Within hybrid DFT (HSE06), the oxygen vacancy paired with barium substituting for hafnium in monoclinic HfO$_{2}$ (charge -1, spin 1/2, on the O site with 3 Hf at a mean 2.08 Å, about C1 symmetry, nucleus: O with 4 Hf at 2.07 to 2.25 Å, 5.52 Å from the atom with the most spin) is found to have an isotropic ¹⁷O hyperfine coupling a of -8.31 MHz, an axial ¹⁷O hyperfine coupling b (A∥ = a + 2b) of -1.36 MHz, a net spin on the atom (in its Voronoi cell) of 0.010 electrons, a net s spin on the atom (in its PAW sphere) of 0.001 electrons and a net p spin on the atom (in its PAW sphere) of 0.005 electrons.